DFT results

Calculations on a single Nb adatom on a MoS₂ monolayer with DFT-PBEsol (remark: the same calculation in r2SCAN+rVV10 missed its lab check on metal adatoms) yield an adsorption energy from the free atom (negative if bound) of -3.194 eV.
Calculations on a F monomer on bare TiN(100) with r2SCAN+rVV10 (remark: not checked against measurements; the program warned about an electronic state) yield an adsorption energy from the free atom (negative if bound) of -5.539 eV.
Calculations on a Ni adatom on W(110) with RPBE (remark: the same calculation in r2SCAN+rVV10 missed its lab check on metal adatoms) yield an adsorption energy from the free atom (negative if bound) of -4.354 eV.
Calculations on a single Rh adatom on Rh(111) with a 3:1 Rh:Sn mixed surface layer with r2SCAN+rVV10 (remark: this method missed its lab check on metal adatoms; the slab's magnetism may be an artefact; the added element's arrangement is assumed) yield an adsorption energy from the free atom (negative if bound) of -3.942 eV.
With r2SCAN+rVV10, we obtain for a single Ru adatom on Ru(0001) with a 3:1 Ru:Pb mixed surface layer (remark: this method missed its lab check on metal adatoms; the adatom is metastable, as it's lower once it enters or rearranges the surface; the program warned about an electronic state; the slab's magnetism may be an artefact; the added element's arrangement is assumed) an adsorption energy from the free atom (negative if bound) of -4.759 eV.
Calculations on an Ir adatom on a pseudomorphic monolayer of Ru on Ir(111) with DFT-PBEsol (remark: the same calculation in r2SCAN+rVV10 missed its lab check on metal adatoms; the added element's arrangement is assumed) yield an adsorption energy from the free atom (negative if bound) of -7.242 eV.
With DFT-PBEsol, we obtain for a single W adatom on a pseudomorphic W overlayer one atomic layer thick on Mo(110) (remark: the same calculation in r2SCAN+rVV10 missed its lab check on metal adatoms; the added element's arrangement is assumed) an adsorption energy from the free atom (negative if bound) of -7.641 eV.
With r2SCAN+rVV10, we obtain for a single Ru adatom on one layer of pseudomorphic Pd on Cu(100) (remark: this method missed its lab check on metal adatoms; the adatom is metastable, as it's lower once it enters or rearranges the surface; the adatom is partly embedded, or the surface buckles under it; the added element's arrangement is assumed) an adsorption energy from the free atom (negative if bound) of -4.191 eV.
With r2SCAN+rVV10, we obtain for a Bi adatom on Ag(111) (remark: this method missed its lab check on metal adatoms) an adsorption energy from the free atom (negative if bound) of -2.435 eV.
With r2SCAN+rVV10, we obtain for a lone Mo adatom on the Pb-alloyed Co(0001) surface, with Pb in 25% of top-layer sites (remark: this method missed its lab check on metal adatoms; the adatom is metastable, as it's lower once it enters or rearranges the surface; the added element's arrangement is assumed) an adsorption energy from the free atom (negative if bound) of -3.385 eV.
Calculations on a single Pt adatom on clean α-Al₂O₃(0001) with DFT-PBEsol (remark: the same calculation in r2SCAN+rVV10 missed its lab check on metal adatoms) yield an adsorption energy from the free atom (negative if bound) of -2.536 eV.
Calculations on a Pt monomer on bare AlN(101̄0) with rev-vdW-DF2 (remark: the same calculation in r2SCAN+rVV10 missed its lab check on metal adatoms) yield an adsorption energy from the free atom (negative if bound) of -4.211 eV.